Sr8P5Te (space group I-4) was studied in r2SCAN+rVV10, where its plasma frequency equals 1.45 eV, its rms Fermi velocity equals 2.01 ×10⁵ m/s, its resistivity times mean free path equals 51.5 ×10⁻¹⁶ Ω m², its lowest plasma frequency equals 1.44 eV, its highest plasma frequency equals 1.48 eV and its resistivity times mean free path along best axis equals 49.2 ×10⁻¹⁶ Ω m². InTaTi2 (space group P4/mmm) was studied in DFT-r2SCAN, where its formation energy equals -0.18 eV/atom. Within DFT-r2SCAN, CoLiS4 (space group P2_1/c) is found to have an electrons per atom (filled shells, Co 3d) of 7.7, a band centre from the valence band top (filled shells, Co 3d) of -2.19 eV, an electrons per atom (filled shells, S 3p) of 4.4 and a band centre from the valence band top (filled shells, S 3p) of -4.09 eV. C8H6EuNO8 (space group P-1) was studied in r2SCAN+rVV10 shifted to the HSE06 gap, where its onset of direct absorption at 1 per μm equals 2.82 eV, its calculated onset above band gap equals 0.01 eV, its onset of direct absorption at 10 per μm equals 3.00 eV, its direct absorption at 589 nm equals 0.00 per μm and its efficiency of an ideal solar cell 0.5 μm thick by direct absorption equals 6.7 %. Within DFT-r2SCAN, Al4CoFeY2 (space group Amm2) is found to have a bulk modulus of 89 GPa. Within DFT-r2SCAN, InZnF6 (space group R-3) is found to have a nearest neighbours (Zn–F) of 1.93 Å and a nearest neighbours (In–F) of 2.08 Å. Within DFT-r2SCAN, Zn11MgLa (space group C2/m) is found to have a reflectance (450 nm) of 72 %, a reflectance (550 nm) of 75 %, a reflectance (633 nm) of 73 % and a reflectance (650 nm) of 73 %. Cr2Ag2SbS6 (space group C2/m) was studied in r2SCAN shifted to the HSE06 gap, where its calculated onset above band gap equals 0.28 eV, its onset of direct absorption at 10 per μm equals 2.13 eV, its direct absorption at 589 nm equals 6.1 per μm and its efficiency of an ideal solar cell 0.5 μm thick by direct absorption equals 13.5 %.